First-principles data

PET-OMAD-S (machine-learned potential) run on orthorhombic Cu6AlSn (Pmm2) finished: E_form = -0.10 eV/atom
PET-MAD-S 1.6+D3(BJ) (machine-learned potential) run on cubic Na3PS4 (I-43m), +3% uniaxial strain parallel to [111] finished: energy difference ΔE with respect to the unstrained lattice = 0.420 meV atom⁻¹, uniaxial normal stress (compression negative) = 0.191 GPa
DFT-PBE run on TaNbSe8 (P422) finished: DOS within ~0.2 eV of EF = 0.259 states/eV per atom, Voigt–Reuss–Hill shear modulus = 34.13 GPa, VRH Young's modulus = 82.76 GPa, c11 = 107.7 GPa, c12 = 23.20 GPa, c13 = 11.18 GPa
DFT (LDA) run on cubic MoCo2Al (Fm-3m) finished: lattice constant a = 5.758 Å, mass per unit volume = 8.377 g cm⁻³, mean NN distance = 2.493 Å
HSE06@PBE run on ferroelectric LiTaO3 (R3c), -3% biaxial strain in the (0001) plane finished: theoretical direct band gap = 5.734 eV [experiment: unstrained LiTaO3 (R3c): smallest direct gap 4.9 eV (298 K)]
vdW-DF-C09 run on trigonal PbCdSb4O12 (P-31m) finished: theoretical electronic band gap = 1.76 eV
DFT-PBEsol run on defect chalcopyrite CdAl2S4 (I-4), external pressure of 4 GPa finished: relative change in volume ΔV/V0 = -7.913 %
MACE-MPA-0 (machine-learned potential) run on trigonal Sr2TiCrTe6 (P-3m1) finished: cell volume per atom = 31.1 Å^3/atom